Ni(iPr-amd)2 adsorbed on Al-terminated Ni2Al3(10-11), iPr-amd: N,N'-diisopropylacetamidinate by rev-vdW-DF2 (remark: this method missed its lab check on binding energies; some starts fell apart, so it may be short-lived) → harmonic-oscillator adsorption free energy at 10 Pa, 200 °C -3.37 eV, harmonic-oscillator adsorption free energy at 10 Pa, 300 °C -2.99 eV, harmonic-oscillator adsorption free energy at 10 Pa, 400 °C -2.61 eV
AlH(CH3)2 adsorbed on Al/Cu-terminated θ-CuAl2(101) by RPBE//rev-vdW-DF2 (remark: the same calculation in rev-vdW-DF2 missed its lab check on binding energies) → harmonic-oscillator adsorption free energy at 10 Pa, 200 °C 0.52 eV, harmonic-oscillator adsorption free energy at 10 Pa, 300 °C 0.78 eV, harmonic-oscillator adsorption free energy at 10 Pa, 400 °C 1.03 eV
SiH3CH3 on Si-terminated Mo5Si3(110) by r2SCAN+rVV10//rev-vdW-DF2 (remark: the same calculation in rev-vdW-DF2 missed its lab check on binding energies; some starts fell apart, so it may be short-lived) → harmonic-oscillator adsorption free energy at 10 Pa, 200 °C -0.18 eV, harmonic-oscillator adsorption free energy at 10 Pa, 300 °C 0.07 eV, harmonic-oscillator adsorption free energy at 10 Pa, 400 °C 0.32 eV